Relaxed structures from a DFT study of a neutral Sn atom on Ga's site in H-covered GaN(0001)

They can include metastable forms and reference structures, such as a clean host or a free molecule. Learned potentials proposed many of the starting structures, and made any amorphous part.

A slab (B3F9Ga59H18N60Sn, net moment 1 μB), relaxed in r2SCAN+rVV10 with the first 45 atoms held:
150
Lattice="11.0051 0 0 -5.5026 9.5307 0 0 0 27.5" pbc="T T F"
F 0.544 0.077 6
F 2.546 1.078 6
F 7.915 2.021 6
F 6.047 3.254 6
F 8.049 4.255 6
F 2.412 5.198 6
F 0.545 6.431 6
F 2.546 7.432 6
F -3.091 8.375 6
B 1.834 0 6.457
B 7.337 3.177 6.457
B 1.834 6.354 6.457
H 7.337 0 6.987
H -0.917 1.588 6.987
H 4.586 1.588 6.987
H 1.834 3.177 6.987
H -0.917 4.765 6.987
H 4.585 4.765 6.987
H -3.668 6.354 6.987
H -0.917 7.942 6.987
H 4.585 7.942 6.987
N 1.834 0 7.997
N 7.337 0 7.997
N -0.917 1.588 7.997
N 4.586 1.588 7.997
N 1.834 3.177 7.997
N 7.337 3.177 7.997
N -0.917 4.765 7.997
N 4.585 4.765 7.997
N -3.668 6.354 7.997
N 1.834 6.354 7.997
N -0.917 7.942 7.997
N 4.585 7.942 7.997
Ga 3.668 0 8.635
Ga 9.171 0 8.635
Ga 0.917 1.588 8.635
Ga 6.42 1.588 8.635
Ga -1.834 3.177 8.635
Ga 3.668 3.177 8.635
Ga 0.917 4.765 8.635
Ga 6.42 4.765 8.635
Ga -1.834 6.354 8.635
Ga 3.668 6.354 8.635
Ga -4.585 7.942 8.635
Ga 0.917 7.942 8.635
N 3.675 0.001 10.579
N 9.171 0.001 10.569
N 0.913 1.593 10.58
N 6.415 1.584 10.58
N -1.828 3.177 10.578
N 3.669 3.176 10.57
N 0.914 4.759 10.577
N 6.416 4.77 10.578
N -1.833 6.354 10.57
N 3.675 6.353 10.575
N 0.913 7.948 10.577
N 6.417 7.938 10.577
Ga 1.835 -0.001 11.216
Ga 7.336 0 11.226
Ga -0.918 1.59 11.231
Ga 4.585 1.587 11.234
Ga 1.834 3.177 11.229
Ga 7.338 3.177 11.215
Ga -0.916 4.762 11.231
Ga 4.585 4.767 11.231
Ga 1.835 6.354 11.211
Ga 7.334 6.354 11.225
Ga -0.916 7.945 11.231
Ga 4.586 7.94 11.228
N 7.339 -0.001 13.163
N 4.582 1.589 13.18
N 10.085 1.588 13.173
N 1.838 3.179 13.169
N 7.339 3.177 13.166
N -0.918 4.764 13.172
N 4.583 4.765 13.171
N -3.669 6.354 13.162
N 1.837 6.354 13.156
N -0.917 7.944 13.173
N 4.583 7.941 13.164
N -3.667 9.529 13.166
Ga 0.919 1.59 13.805
Ga 6.425 1.585 13.808
Ga 3.667 3.182 13.822
Ga 9.17 3.177 13.825
Ga 0.922 4.771 13.812
Ga 6.42 4.768 13.811
Ga -1.84 6.353 13.808
Ga 3.666 6.357 13.822
Ga 0.925 7.94 13.811
Ga 6.415 7.939 13.813
Ga -1.837 9.528 13.825
Ga 3.667 9.525 13.818
N 0.919 1.594 15.747
N 6.418 4.774 15.75
N -1.841 6.353 15.743
N 0.931 7.941 15.746
N 6.411 7.935 15.749
N 6.423 1.582 15.751
N -1.835 3.176 15.784
N 3.665 3.186 15.772
N 0.925 4.77 15.751
N 3.668 6.356 15.76
N -1.835 9.528 15.79
N 3.665 9.52 15.751
Ga 4.602 1.61 16.376
Ga 10.097 1.554 16.387
Ga 1.824 3.183 16.415
Ga 7.304 3.182 16.389
Ga -0.9 4.794 16.386
Ga 4.59 4.783 16.41
Ga -3.67 6.359 16.434
Ga 1.841 6.357 16.437
Ga -0.888 7.906 16.382
Ga 4.582 7.938 16.439
Ga -3.709 9.523 16.387
Ga 1.84 9.523 16.436
N 1.805 0.006 18.346
N 10.093 1.568 18.346
N 7.315 3.172 18.349
N -0.922 4.791 18.344
N 4.635 4.807 18.348
N -3.661 6.367 18.348
N -0.899 7.905 18.338
N 1.842 9.522 18.349
N 4.619 1.559 18.361
N 1.774 3.182 18.35
N 1.815 6.356 18.354
N 4.594 7.964 18.358
Ga -1.833 3.177 18.619
Ga -1.848 9.481 18.612
Ga 6.484 1.544 19.108
Ga 0.889 1.581 19.103
Ga 0.891 4.808 19.104
Ga 6.467 4.807 19.103
Ga -1.863 6.359 19.106
Ga 3.653 6.407 19.099
Ga 0.938 7.946 19.107
Ga 6.403 7.92 19.109
Ga 3.656 9.509 19.109
Sn 3.656 3.215 19.203
H 9.168 0.064 20.655
H 0.958 1.598 20.652
H 6.385 1.625 20.652
H 0.9 4.721 20.652
H 6.438 4.718 20.65
H -1.821 6.352 20.653
H -4.538 7.968 20.655
H 0.867 7.975 20.653
H 3.675 3.093 20.897

A slab (B3F9Ga59H18N60Sn, net moment 1 μB), relaxed in r2SCAN+rVV10 with the first 45 atoms held:
150
Lattice="11.0051 0 0 -5.5026 9.5307 0 0 0 27.5" pbc="T T F"
F 0.544 0.077 6
F 2.546 1.078 6
F 7.915 2.021 6
F 6.047 3.254 6
F 8.049 4.255 6
F 2.412 5.198 6
F 0.545 6.431 6
F 2.546 7.432 6
F -3.091 8.375 6
B 1.834 0 6.457
B 7.337 3.177 6.457
B 1.834 6.354 6.457
H 7.337 0 6.987
H -0.917 1.588 6.987
H 4.586 1.588 6.987
H 1.834 3.177 6.987
H -0.917 4.765 6.987
H 4.585 4.765 6.987
H -3.668 6.354 6.987
H -0.917 7.942 6.987
H 4.585 7.942 6.987
N 1.834 0 7.997
N 7.337 0 7.997
N -0.917 1.588 7.997
N 4.586 1.588 7.997
N 1.834 3.177 7.997
N 7.337 3.177 7.997
N -0.917 4.765 7.997
N 4.585 4.765 7.997
N -3.668 6.354 7.997
N 1.834 6.354 7.997
N -0.917 7.942 7.997
N 4.585 7.942 7.997
Ga 3.668 0 8.635
Ga 9.171 0 8.635
Ga 0.917 1.588 8.635
Ga 6.42 1.588 8.635
Ga -1.834 3.177 8.635
Ga 3.668 3.177 8.635
Ga 0.917 4.765 8.635
Ga 6.42 4.765 8.635
Ga -1.834 6.354 8.635
Ga 3.668 6.354 8.635
Ga -4.585 7.942 8.635
Ga 0.917 7.942 8.635
N 3.675 0 10.576
N 9.172 0 10.571
N 0.913 1.593 10.578
N 6.416 1.583 10.578
N -1.828 3.177 10.578
N 3.669 3.177 10.57
N 0.913 4.76 10.579
N 6.416 4.77 10.579
N -1.834 6.354 10.57
N 3.675 6.354 10.578
N 0.913 7.947 10.578
N 6.416 7.937 10.578
Ga 1.836 0 11.213
Ga 7.335 0 11.226
Ga -0.916 1.591 11.231
Ga 4.586 1.586 11.23
Ga 1.833 3.176 11.226
Ga 7.338 3.176 11.214
Ga -0.918 4.764 11.231
Ga 4.585 4.767 11.231
Ga -3.669 6.354 11.226
Ga 1.835 6.355 11.214
Ga -0.917 7.945 11.23
Ga 4.586 7.94 11.231
N 1.837 0 13.16
N 7.336 0 13.165
N -0.917 1.59 13.173
N 4.583 1.587 13.169
N 1.836 3.175 13.165
N 7.338 3.175 13.164
N -0.92 4.766 13.173
N 4.582 4.765 13.173
N -3.666 6.355 13.165
N 1.836 6.355 13.164
N -0.919 7.944 13.169
N 4.585 7.941 13.173
Ga 3.667 0 13.823
Ga 9.167 0 13.81
Ga 0.922 1.587 13.812
Ga 6.418 1.586 13.812
Ga 3.667 3.173 13.817
Ga 9.169 3.177 13.822
Ga 0.92 4.763 13.805
Ga 6.423 4.768 13.805
Ga -1.836 6.358 13.817
Ga 3.667 6.354 13.822
Ga -4.58 7.944 13.812
Ga 0.915 7.944 13.812
N 9.164 0 15.747
N 0.921 4.76 15.744
N 6.423 4.771 15.744
N 3.668 0 15.772
N 0.926 1.587 15.752
N 6.414 1.582 15.752
N -1.834 3.177 15.781
N 3.665 3.169 15.755
N -1.837 6.362 15.755
N 3.668 6.354 15.781
N -4.576 7.944 15.752
N 0.912 7.949 15.752
Ga 1.834 0 16.416
Ga 7.335 0 16.435
Ga -0.899 1.561 16.385
Ga 4.586 1.589 16.415
Ga 1.835 3.175 16.435
Ga 7.304 3.175 16.385
Ga 4.601 4.736 16.385
Ga -0.902 4.794 16.385
Ga -3.668 6.355 16.435
Ga 1.801 6.355 16.385
Ga -0.917 7.942 16.415
Ga 4.604 7.97 16.385
N 7.335 0 18.348
N 10.087 1.567 18.345
N 1.834 3.176 18.348
N 7.319 3.189 18.345
N -0.897 4.775 18.345
N 4.606 4.756 18.345
N 1.816 6.341 18.345
N -3.668 6.355 18.348
N 4.584 7.964 18.345
N 1.76 0 18.353
N 4.623 1.653 18.353
N -0.88 7.878 18.353
Ga -1.834 3.177 18.615
Ga 3.668 6.354 18.615
Ga 9.142 0 19.105
Ga 0.898 1.623 19.101
Ga 6.46 1.588 19.101
Ga 3.648 3.211 19.101
Ga 0.932 4.74 19.106
Ga 6.434 4.791 19.106
Ga -1.854 6.319 19.101
Ga 0.957 7.943 19.101
Ga 6.4 7.907 19.101
Sn 3.668 0 19.214
H 9.183 0 20.651
H 0.906 1.603 20.651
H 6.438 1.59 20.651
H 3.661 3.193 20.651
H 0.911 4.775 20.652
H 6.414 4.755 20.652
H -1.842 6.337 20.651
H 0.935 7.941 20.651
H 6.409 7.927 20.651

A slab (B3F9Ga59H18N60Sn, net moment 1 μB), relaxed in r2SCAN+rVV10 with the first 45 atoms held:
150
Lattice="11.0051 0 0 -5.5026 9.5307 0 0 0 27.5" pbc="T T F"
F 0.544 0.077 6
F 2.546 1.078 6
F 7.915 2.021 6
F 6.047 3.254 6
F 8.049 4.255 6
F 2.412 5.198 6
F 0.545 6.431 6
F 2.546 7.432 6
F -3.091 8.375 6
B 1.834 0 6.457
B 7.337 3.177 6.457
B 1.834 6.354 6.457
H 7.337 0 6.987
H -0.917 1.588 6.987
H 4.586 1.588 6.987
H 1.834 3.177 6.987
H -0.917 4.765 6.987
H 4.585 4.765 6.987
H -3.668 6.354 6.987
H -0.917 7.942 6.987
H 4.585 7.942 6.987
N 1.834 0 7.997
N 7.337 0 7.997
N -0.917 1.588 7.997
N 4.586 1.588 7.997
N 1.834 3.177 7.997
N 7.337 3.177 7.997
N -0.917 4.765 7.997
N 4.585 4.765 7.997
N -3.668 6.354 7.997
N 1.834 6.354 7.997
N -0.917 7.942 7.997
N 4.585 7.942 7.997
Ga 3.668 0 8.635
Ga 9.171 0 8.635
Ga 0.917 1.588 8.635
Ga 6.42 1.588 8.635
Ga -1.834 3.177 8.635
Ga 3.668 3.177 8.635
Ga 0.917 4.765 8.635
Ga 6.42 4.765 8.635
Ga -1.834 6.354 8.635
Ga 3.668 6.354 8.635
Ga -4.585 7.942 8.635
Ga 0.917 7.942 8.635
N 3.675 0.001 10.58
N 9.173 0 10.57
N 0.912 1.594 10.576
N 6.416 1.583 10.582
N -1.826 3.177 10.577
N 3.669 3.177 10.573
N 0.913 4.762 10.578
N 6.416 4.771 10.578
N -1.834 6.353 10.568
N 3.674 6.355 10.577
N 0.914 7.946 10.576
N 6.416 7.936 10.576
Ga 1.831 0 11.211
Ga -0.917 1.591 11.234
Ga 4.586 1.586 11.232
Ga 1.828 3.177 11.225
Ga 7.34 3.18 11.212
Ga -0.917 4.764 11.232
Ga 4.586 4.771 11.229
Ga -3.669 6.355 11.229
Ga 1.835 6.354 11.217
Ga -0.915 7.941 11.227
Ga 4.586 7.94 11.232
Ga 1.835 9.527 11.225
N -0.916 1.589 13.175
N 4.584 1.588 13.187
N 1.829 3.177 13.163
N 7.343 3.181 13.162
N -0.919 4.766 13.172
N 4.585 4.772 13.171
N -3.667 6.354 13.166
N 1.834 6.356 13.166
N -0.917 7.937 13.165
N 4.585 7.942 13.171
N -3.673 9.529 13.156
N 1.838 9.525 13.163
Ga 0.922 1.585 13.824
Ga 6.438 1.586 13.786
Ga -1.829 3.178 13.828
Ga 3.657 3.19 13.791
Ga 0.916 4.768 13.813
Ga 6.423 4.769 13.814
Ga -1.837 6.354 13.824
Ga 3.664 6.36 13.828
Ga -4.583 7.941 13.82
Ga 0.914 7.943 13.824
Ga -1.846 9.513 13.797
Ga 3.67 9.53 13.818
N 6.495 1.581 15.735
N 3.624 3.238 15.738
N 0.912 4.773 15.749
N -1.874 9.462 15.746
N 0.934 1.586 15.76
N -1.819 3.177 15.781
N 6.419 4.764 15.752
N -1.844 6.35 15.755
N 3.66 6.367 15.781
N 6.422 7.932 15.752
N 0.908 7.955 15.761
N 3.678 9.529 15.752
Ga -0.893 1.562 16.411
Ga 7.344 3.2 16.414
Ga -0.906 4.796 16.409
Ga 4.602 4.784 16.414
Ga 1.799 6.361 16.412
Ga 4.607 7.966 16.409
Sn 4.583 1.583 16.506
Ga 1.79 3.195 16.465
Ga -3.668 6.356 16.455
Ga -0.917 7.899 16.468
Ga -3.706 9.508 16.468
Ga 1.871 9.502 16.465
N 7.333 0.004 18.369
N 10.098 1.565 18.361
N 1.839 3.176 18.369
N 7.317 3.177 18.363
N 4.596 4.749 18.362
N -0.903 4.78 18.357
N 1.809 6.351 18.361
N 7.335 6.352 18.36
N -0.912 7.928 18.377
N 4.592 7.962 18.357
N -3.683 9.528 18.377
N 4.591 1.598 18.536
Ga -1.826 3.175 18.653
Ga 3.663 6.36 18.653
Ga 0.939 1.587 19.126
Ga 0.924 4.745 19.124
Ga 6.436 4.794 19.121
Ga -1.851 6.363 19.123
Ga -4.569 7.932 19.124
Ga 0.905 7.961 19.127
Ga 3.647 9.527 19.124
Ga 6.469 1.569 19.187
Ga 3.627 3.21 19.186
Ga -1.868 9.473 19.183
H 0.884 1.618 20.672
H 6.556 1.621 20.726
H 3.628 3.312 20.725
H 6.407 4.744 20.666
H 0.907 4.775 20.669
H -1.841 6.295 20.668
H 0.96 7.928 20.672
H 6.373 7.908 20.668
H 3.681 9.526 20.668

A slab (B3F9Ga59H18N60Sn, net moment 1 μB), relaxed in r2SCAN+rVV10 with the first 45 atoms held:
150
Lattice="11.0051 0 0 -5.5026 9.5307 0 0 0 27.5" pbc="T T F"
F 0.544 0.077 6
F 2.546 1.078 6
F 7.915 2.021 6
F 6.047 3.254 6
F 8.049 4.255 6
F 2.412 5.198 6
F 0.545 6.431 6
F 2.546 7.432 6
F -3.091 8.375 6
B 1.834 0 6.457
B 7.337 3.177 6.457
B 1.834 6.354 6.457
H 7.337 0 6.987
H -0.917 1.588 6.987
H 4.586 1.588 6.987
H 1.834 3.177 6.987
H -0.917 4.765 6.987
H 4.585 4.765 6.987
H -3.668 6.354 6.987
H -0.917 7.942 6.987
H 4.585 7.942 6.987
N 1.834 0 7.997
N 7.337 0 7.997
N -0.917 1.588 7.997
N 4.586 1.588 7.997
N 1.834 3.177 7.997
N 7.337 3.177 7.997
N -0.917 4.765 7.997
N 4.585 4.765 7.997
N -3.668 6.354 7.997
N 1.834 6.354 7.997
N -0.917 7.942 7.997
N 4.585 7.942 7.997
Ga 3.668 0 8.635
Ga 9.171 0 8.635
Ga 0.917 1.588 8.635
Ga 6.42 1.588 8.635
Ga -1.834 3.177 8.635
Ga 3.668 3.177 8.635
Ga 0.917 4.765 8.635
Ga 6.42 4.765 8.635
Ga -1.834 6.354 8.635
Ga 3.668 6.354 8.635
Ga -4.585 7.942 8.635
Ga 0.917 7.942 8.635
N 3.675 0.001 10.583
N 9.173 0.001 10.568
N 0.912 1.593 10.577
N 6.416 1.584 10.583
N -1.826 3.177 10.577
N 3.669 3.176 10.574
N 0.913 4.761 10.576
N 6.417 4.772 10.576
N -1.834 6.353 10.57
N 3.674 6.355 10.574
N 0.913 7.946 10.576
N 6.416 7.936 10.576
Ga -0.918 1.59 11.234
Ga 4.585 1.587 11.235
Ga 1.827 3.178 11.224
Ga 7.341 3.182 11.212
Ga -0.916 4.764 11.233
Ga 4.587 4.773 11.226
Ga -3.67 6.355 11.23
Ga 1.835 6.354 11.216
Ga -0.914 7.94 11.229
Ga 4.586 7.94 11.23
Ga -3.672 9.529 11.213
Ga 1.836 9.526 11.225
N 4.584 1.589 13.196
N 10.087 1.587 13.176
N 1.827 3.179 13.162
N 7.344 3.184 13.162
N -0.918 4.765 13.172
N 4.586 4.774 13.163
N -3.669 6.353 13.167
N 1.835 6.355 13.16
N -0.915 7.936 13.171
N 4.584 7.941 13.165
N -3.674 9.528 13.162
N 1.841 9.522 13.163
Ga 0.919 1.589 13.819
Ga 6.446 1.586 13.777
Ga -1.828 3.178 13.828
Ga 3.654 3.203 13.786
Ga 0.918 4.773 13.821
Ga 6.417 4.769 13.821
Ga -1.841 6.348 13.821
Ga 3.664 6.36 13.83
Ga 0.923 7.938 13.826
Ga 6.413 7.935 13.822
Ga -1.847 9.511 13.795
Ga 3.674 9.524 13.825
N 6.511 1.585 15.73
N 3.617 3.263 15.733
N 0.928 1.59 15.759
N -1.817 3.177 15.782
N 0.917 4.78 15.754
N 6.409 4.766 15.757
N -1.847 6.343 15.755
N 3.66 6.368 15.762
N 0.921 7.947 15.762
N 6.408 7.924 15.755
N -1.872 9.465 15.764
N 3.681 9.52 15.756
Sn 4.599 1.626 16.446
Ga 10.104 1.555 16.412
Ga 7.348 3.213 16.415
Ga -0.898 4.791 16.412
Ga -0.893 7.873 16.427
Ga -3.739 9.505 16.427
Ga 1.786 3.203 16.467
Ga 4.586 4.824 16.465
Ga 1.839 6.355 16.46
Ga 7.33 6.351 16.458
Ga 4.584 7.935 16.458
Ga 1.879 9.494 16.468
N -0.9 1.564 18.362
N 1.835 3.174 18.369
N 7.315 3.158 18.362
N 4.591 4.733 18.37
N -0.915 4.777 18.36
N 1.812 6.349 18.37
N 7.328 6.341 18.363
N -0.913 7.905 18.373
N 4.591 7.947 18.368
N -3.698 9.525 18.373
N 1.834 9.523 18.37
N 4.587 1.573 18.505
Ga -1.829 3.166 18.655
Ga -1.866 9.47 18.736
Ga 0.927 1.612 19.13
Ga 0.93 4.768 19.127
Ga 6.405 4.776 19.124
Ga -1.876 6.329 19.128
Ga 3.662 6.351 19.114
Ga 0.944 7.931 19.131
Ga 6.393 7.9 19.13
Ga 3.667 9.499 19.126
Ga 6.488 1.55 19.178
Ga 3.625 3.238 19.18
H 9.172 0.05 20.67
H 0.922 1.579 20.675
H 6.482 1.6 20.718
H 3.637 3.171 20.721
H 0.863 4.73 20.671
H 6.462 4.717 20.668
H -1.836 6.341 20.673
H -4.535 7.955 20.673
H 0.864 7.979 20.675

A slab (B3F9Ga59H18N60Sn, net moment 1 μB), relaxed in r2SCAN+rVV10 with the first 45 atoms held:
150
Lattice="11.0051 0 0 -5.5026 9.5307 0 0 0 27.5" pbc="T T F"
F 0.544 0.077 6
F 2.546 1.078 6
F 7.915 2.021 6
F 6.047 3.254 6
F 8.049 4.255 6
F 2.412 5.198 6
F 0.545 6.431 6
F 2.546 7.432 6
F -3.091 8.375 6
B 1.834 0 6.457
B 7.337 3.177 6.457
B 1.834 6.354 6.457
H 7.337 0 6.987
H -0.917 1.588 6.987
H 4.586 1.588 6.987
H 1.834 3.177 6.987
H -0.917 4.765 6.987
H 4.585 4.765 6.987
H -3.668 6.354 6.987
H -0.917 7.942 6.987
H 4.585 7.942 6.987
N 1.834 0 7.997
N 7.337 0 7.997
N -0.917 1.588 7.997
N 4.586 1.588 7.997
N 1.834 3.177 7.997
N 7.337 3.177 7.997
N -0.917 4.765 7.997
N 4.585 4.765 7.997
N -3.668 6.354 7.997
N 1.834 6.354 7.997
N -0.917 7.942 7.997
N 4.585 7.942 7.997
Ga 3.668 0 8.635
Ga 9.171 0 8.635
Ga 0.917 1.588 8.635
Ga 6.42 1.588 8.635
Ga -1.834 3.177 8.635
Ga 3.668 3.177 8.635
Ga 0.917 4.765 8.635
Ga 6.42 4.765 8.635
Ga -1.834 6.354 8.635
Ga 3.668 6.354 8.635
Ga -4.585 7.942 8.635
Ga 0.917 7.942 8.635
N 3.675 -0.001 10.577
N 9.171 -0.001 10.568
N 0.913 1.593 10.583
N 6.417 1.584 10.578
N -1.829 3.177 10.577
N 3.669 3.177 10.573
N 0.914 4.76 10.582
N 6.417 4.77 10.576
N -1.833 6.355 10.57
N 3.676 6.355 10.574
N 0.912 7.948 10.576
N 6.416 7.936 10.576
Ga 7.336 -0.001 11.228
Ga 4.588 1.583 11.229
Ga 10.083 1.59 11.229
Ga 1.833 3.177 11.231
Ga 7.337 3.178 11.218
Ga -0.921 4.764 11.229
Ga 4.588 4.772 11.227
Ga 1.837 6.358 11.21
Ga 7.335 6.354 11.228
Ga -0.916 7.945 11.234
Ga 4.586 7.94 11.231
Ga -3.666 9.526 11.213
N 4.588 1.583 13.171
N 10.079 1.587 13.172
N 1.836 3.178 13.187
N 7.34 3.178 13.166
N -0.925 4.766 13.171
N 4.589 4.772 13.164
N -3.669 6.354 13.163
N 1.839 6.361 13.155
N -0.918 7.945 13.175
N 4.583 7.939 13.168
N -3.665 9.523 13.163
N 1.837 9.529 13.163
Ga 3.667 -0.001 13.833
Ga 0.909 1.572 13.78
Ga 6.43 1.585 13.813
Ga 3.69 3.182 13.791
Ga 9.168 3.177 13.833
Ga 0.912 4.788 13.786
Ga 6.423 4.769 13.82
Ga -1.843 6.359 13.818
Ga 3.667 6.354 13.834
Ga 0.921 7.945 13.82
Ga 6.414 7.934 13.82
Ga 3.663 9.52 13.824
N 0.881 1.524 15.733
N 6.44 1.584 15.748
N 3.748 3.186 15.738
N 0.885 4.839 15.735
N 3.664 0.007 15.79
N -1.826 3.177 15.789
N 6.43 4.773 15.752
N 3.664 6.346 15.77
N -1.848 6.369 15.751
N 6.406 7.921 15.752
N 0.92 7.954 15.753
N 3.657 9.508 15.755
Ga 10.057 1.535 16.42
Ga 4.641 1.592 16.42
Ga 7.308 3.183 16.412
Ga -0.941 4.814 16.42
Ga -0.897 7.92 16.411
Ga -3.699 9.476 16.421
Sn 1.838 3.184 16.494
Ga 4.626 4.802 16.469
Ga 1.845 6.407 16.47
Ga 7.331 6.354 16.455
Ga 4.58 7.932 16.459
Ga 1.837 9.527 16.455
N 1.81 0.009 18.368
N -0.897 1.572 18.367
N 4.6 1.608 18.367
N 7.319 3.171 18.359
N 4.595 4.746 18.376
N -0.907 4.787 18.367
N 1.813 6.352 18.376
N 7.333 6.354 18.359
N -0.913 7.924 18.359
N 4.592 7.953 18.368
N 1.836 9.528 18.359
N 1.836 3.179 18.514
Ga 3.669 0 18.656
Ga -1.835 3.177 18.657
Ga 6.447 1.559 19.124
Ga 6.418 4.787 19.125
Ga -1.873 6.363 19.123
Ga 3.669 6.354 19.119
Ga 6.401 7.911 19.125
Ga 0.936 7.952 19.125
Ga 3.65 9.499 19.124
Ga 0.904 1.566 19.187
Ga 3.716 3.199 19.187
Ga 0.912 4.818 19.188
H 9.168 0.056 20.668
H 0.882 1.528 20.727
H 6.419 1.597 20.668
H 3.733 3.113 20.727
H 6.475 4.737 20.669
H 0.83 4.789 20.728
H -1.826 6.358 20.667
H -4.535 7.968 20.668
H 0.864 7.976 20.669

A slab (B3F9Ga59H18N60Sn), relaxed in r2SCAN+rVV10 with the first 45 atoms held:
150
Lattice="11.0051 0 0 -5.5026 9.5307 0 0 0 27.5" pbc="T T F"
F 0.544 0.077 6
F 2.546 1.078 6
F 7.915 2.021 6
F 6.047 3.254 6
F 8.049 4.255 6
F 2.412 5.198 6
F 0.545 6.431 6
F 2.546 7.432 6
F -3.091 8.375 6
B 1.834 0 6.457
B 7.337 3.177 6.457
B 1.834 6.354 6.457
H 7.337 0 6.987
H -0.917 1.588 6.987
H 4.586 1.588 6.987
H 1.834 3.177 6.987
H -0.917 4.765 6.987
H 4.585 4.765 6.987
H -3.668 6.354 6.987
H -0.917 7.942 6.987
H 4.585 7.942 6.987
N 1.834 0 7.997
N 7.337 0 7.997
N -0.917 1.588 7.997
N 4.586 1.588 7.997
N 1.834 3.177 7.997
N 7.337 3.177 7.997
N -0.917 4.765 7.997
N 4.585 4.765 7.997
N -3.668 6.354 7.997
N 1.834 6.354 7.997
N -0.917 7.942 7.997
N 4.585 7.942 7.997
Ga 3.668 0 8.635
Ga 9.171 0 8.635
Ga 0.917 1.588 8.635
Ga 6.42 1.588 8.635
Ga -1.834 3.177 8.635
Ga 3.668 3.177 8.635
Ga 0.917 4.765 8.635
Ga 6.42 4.765 8.635
Ga -1.834 6.354 8.635
Ga 3.668 6.354 8.635
Ga -4.585 7.942 8.635
Ga 0.917 7.942 8.635
N 9.172 0 10.573
N 0.907 1.585 10.578
N 6.425 1.582 10.579
N -1.828 3.177 10.582
N 3.669 3.177 10.591
N 0.907 4.768 10.579
N 6.425 4.771 10.579
N -1.833 6.354 10.573
N 3.672 6.363 10.578
N 0.913 7.946 10.583
N 6.416 7.938 10.583
N -1.831 9.522 10.578
Ga 4.598 1.564 11.201
Ga 10.081 1.589 11.24
Ga 1.806 3.177 11.196
Ga 7.34 3.177 11.225
Ga -0.924 4.764 11.24
Ga 4.598 4.79 11.201
Ga -3.665 6.359 11.235
Ga 1.834 6.356 11.225
Ga -0.915 7.938 11.24
Ga 4.588 7.947 11.24
Ga -3.668 9.529 11.225
Ga 1.837 9.525 11.235
N 1.734 3.177 13.147
N 1.84 0.005 13.183
N 4.633 1.504 13.158
N 10.069 1.588 13.186
N 7.335 3.178 13.183
N -0.937 4.767 13.186
N 4.633 4.851 13.158
N 1.84 6.35 13.182
N -3.657 6.369 13.177
N -0.911 7.929 13.186
N 4.592 7.957 13.186
N 1.846 9.516 13.177
Ga 9.168 0 13.843
Ga 0.878 1.56 13.845
Ga 6.468 1.566 13.844
Ga 0.878 4.794 13.845
Ga 6.468 4.788 13.844
Ga -1.837 6.355 13.843
Ga -4.581 7.943 13.839
Ga 0.921 7.942 13.839
Sn 3.662 3.178 13.851
Ga 9.168 3.177 13.855
Ga 3.663 6.404 13.861
Ga -1.84 9.482 13.862
N 3.672 0 15.815
N 0.92 1.593 15.783
N 6.423 1.582 15.782
N 9.17 3.176 15.812
N 0.92 4.759 15.783
N 6.423 4.771 15.782
N -1.838 6.354 15.781
N 3.672 6.352 15.815
N -4.58 7.94 15.78
N 0.923 7.943 15.78
N 3.665 9.529 15.781
N 3.669 3.176 15.903
Ga 1.809 -0.001 16.446
Ga 10.096 1.563 16.441
Ga 7.311 3.177 16.442
Ga -0.909 4.79 16.441
Ga 1.809 6.354 16.446
Ga -0.899 7.914 16.443
Ga 4.604 7.97 16.443
Ga 4.623 1.577 16.488
Ga 1.795 3.176 16.523
Ga 4.623 4.776 16.488
Ga -3.663 6.36 16.48
Ga 1.84 9.524 16.48
N 1.811 0.001 18.401
N 7.337 0 18.39
N -0.906 1.57 18.397
N 4.6 1.598 18.43
N 1.825 3.177 18.422
N 7.312 3.177 18.396
N -0.906 4.786 18.397
N 4.599 4.757 18.43
N -3.668 6.355 18.39
N 1.811 6.353 18.401
N -0.905 7.92 18.396
N 4.598 7.965 18.396
Ga -1.835 3.177 18.709
Ga 3.664 6.365 18.739
Ga -1.838 9.521 18.739
Ga 9.146 0.001 19.151
Ga 0.921 1.602 19.169
Ga 6.443 1.566 19.166
Ga 3.644 3.177 19.168
Ga 0.921 4.752 19.168
Ga 6.443 4.789 19.167
Ga -1.859 6.354 19.151
Ga 6.431 7.92 19.153
Ga 0.928 7.965 19.153
H 9.174 0 20.698
H 0.899 1.565 20.715
H 6.451 1.595 20.713
H 3.671 3.177 20.716
H 0.9 4.788 20.714
H 6.45 4.759 20.713
H -1.832 6.354 20.698
H 0.914 7.944 20.7
H 6.416 7.941 20.7
